Simulation summary

Within DFT (r2SCAN), a-SiO2 covered by Ni3Bi (remark: a learned potential made the glass) is found to have an effective work function (EWF) of 4.089 eV, a Φ_m,vac (separated metal slab) of 4.031 eV and a work of adhesion W_ad for rigid separation of 0.047 J/m².

a-ZrO2 covered by Ag3Sr was studied in DFT (r2SCAN) (remark: a learned potential made the glass; this method failed a lab check: effective work function on HfO₂), where its effective work function (EWF) equals 3.537 eV.

Within DFT (r2SCAN), largely disordered PtSc on amorphous ZrO2 with 4.5 O/nm² between them (remark: a learned potential made the glass; this method failed its lab check) is found to have an effective work function (EWF) of 3.648 eV.

a-Al2O3 covered by crystalline MoC, with 4.5 interfacial O atoms per nm² was studied in DFT (r2SCAN) (remark: a learned potential made the glass; this method failed its lab check), where its effective work function (EWF) equals 4.484 eV.

Within DFT (r2SCAN), a-Al2O3 covered by AlTi (remark: a learned potential made the glass; this method failed a lab check: effective work function on HfO₂) is found to have an effective work function (EWF) of 3.757 eV.

a-HfO2 covered by Sb3Ru was studied in DFT (r2SCAN) (remark: a learned potential made the glass; this method failed a lab check: effective work function on HfO₂), where its effective work function (EWF) equals 4.840 eV.

Within DFT (r2SCAN), a-ZrO2 covered by crystalline Pt3Ni (remark: a learned potential made the glass; this method failed its lab check) is found to have an effective work function (EWF) of 5.097 eV.

Within DFT (r2SCAN), a-HfO2 covered by IrRe (remark: a learned potential made the glass; this method failed a lab check: effective work function on HfO₂) is found to have an effective work function (EWF) of 4.543 eV.